{"formula": "Fe5Rh", "sg": "C2/m", "case": "(100) surface plane, slab thickness = 8.6 Å", "xc": "DFT (r2SCAN)", "average nearest-neighbour interatomic distance [Å]": 2.473, "vertical distance between the film's topmost and bottommost nuclei [Å]": 7.234, "shortest interatomic contact [Å]": 2.427}
{"formula": "NbAlC", "sg": "P4/nmm", "case": "(110) surface plane, slab thickness = 11.1 Å", "xc": "DFT (r2SCAN)", "average nearest-neighbour interatomic distance [Å]": 2.074, "vertical distance between the film's topmost and bottommost nuclei [Å]": 9.155, "shortest interatomic contact [Å]": 2.010}
{"formula": "half-Heusler ZrNiBi", "case": "(110) surface plane, slab thickness = 4.4 Å", "xc": "DFT (r2SCAN)", "average nearest-neighbour interatomic distance [Å]": 2.551, "vertical distance between the film's topmost and bottommost nuclei [Å]": 2.826, "shortest interatomic contact [Å]": 2.459}
{"formula": "CaLa4Te5", "sg": "I4/mmm", "case": "(001) surface plane, slab thickness = 16.0 Å", "xc": "DFT (r2SCAN)", "average nearest-neighbour interatomic distance [Å]": 3.187, "vertical distance between the film's topmost and bottommost nuclei [Å]": 13.52, "shortest interatomic contact [Å]": 3.095}
{"formula": "AlB2-type YB2", "sg": "P6/mmm", "case": "(10-11) surface plane, slab thickness = 6.8 Å", "xc": "DFT (r2SCAN)", "average nearest-neighbour interatomic distance [Å]": 2.082, "vertical distance between the film's topmost and bottommost nuclei [Å]": 4.819, "shortest interatomic contact [Å]": 1.806}
{"formula": "Sr4Pt2Au", "sg": "R-3m", "case": "(0001) surface plane, slab thickness = 8.5 Å", "xc": "DFT (r2SCAN)", "average nearest-neighbour interatomic distance [Å]": 3.181, "vertical distance between the film's topmost and bottommost nuclei [Å]": 6.586, "shortest interatomic contact [Å]": 3.137}
{"formula": "CsC8", "sg": "P6/mmm", "case": "(10-10) surface, 8.6 Å film", "xc": "DFT (PBEsol)", "average nearest-neighbour interatomic distance [Å]": 1.609, "vertical distance between the film's topmost and bottommost nuclei [Å]": 9.121, "shortest interatomic contact [Å]": 1.421}
{"formula": "TiAuAl", "sg": "F-43m", "case": "(110) surface plane, slab thickness = 10.7 Å", "xc": "DFT (r2SCAN)", "average nearest-neighbour interatomic distance [Å]": 2.578, "vertical distance between the film's topmost and bottommost nuclei [Å]": 8.559, "shortest interatomic contact [Å]": 2.527}